Crystal, Symmetry, Method, Density of states N(E) averaged over approximately E_F ± 0.2 eV [states/eV per atom], Free-carrier plasma energy averaged over all directions [eV], Intraband plasma frequency ω_p (E ∥ ab) [eV], c-axis Drude plasma frequency [eV], (ρλ)_avg over directions [10⁻¹⁶ Ω m²], in-plane ρ_0 × λ (⊥ c) [10⁻¹⁶ Ω m²]
YSc2S3, #164, DFT-r2SCAN, 0.484, 6.191, 6.082, 6.403, 9.951, 10.17